* free-standing slab model of the (100) surface of polar orthorhombic Pmn2_1 HfO2 containing 5 cation layers, indexed on a 3.4 × 5.1 × 3.8 Å cell, bare: r2SCAN+rVV10 (remark: this method missed its lab check) relative change in interlayer spacing from the bulk value for cation layers 1 and 2 (layer 1 at the surface, mean of the two faces) -16.6 %, relative change in interlayer spacing from the bulk value for cation layers 2 and 3 (layer 1 at the surface, mean of the two faces) 6.0 %
* a free-standing (010) film of 6 cation layers cut from polar orthorhombic (Pca21) ZrO2, polar axis c, with 2 × (O replaced by NH) on each face per 27 Å² cell: r2SCAN+rVV10 (remark: not checked against measurements) relative change in interlayer spacing from the bulk value for cation layers 1 and 2 (layer 1 at the surface, mean of the two faces) -6.9 %, relative change in interlayer spacing from the bulk value for cation layers 2 and 3 (layer 1 at the surface, mean of the two faces) -0.1 %, relative change in interlayer spacing from the bulk value for cation layers 3 and 4 (layer 1 at the surface, mean of the two faces) -0.9 %